{"compound": "cubic Laves phase HfW2", "method": "PBE", "density of states within about 0.2 eV of the Fermi level [states/eV per atom]": 0.414}
{"compound": "CuLiPd", "space_group": "Imma", "system": "at the lattice parameters of LiAuCu", "method": "PBEsol", "density of states within about 0.2 eV of the Fermi level [states/eV per atom]": 0.310}
{"compound": "YB6", "space_group": "Pm-3m", "system": "+2.25% biaxial strain in the (111) plane, other dimensions held", "method": "r2SCAN", "density of states within about 0.2 eV of the Fermi level [states/eV per atom]": 0.122, "energy relative to the unstrained cell [meV/atom]": 11.05, "mean in-plane stress, positive in tension [GPa]": 7.954}
{"compound": "CNZr2", "space_group": "R-3m", "system": "at the lattice parameters of Zr2NO", "method": "LDA", "density of states within about 0.2 eV of the Fermi level [states/eV per atom]": 0.240, "mean Fermi velocity [10⁵ m/s]": 8.466}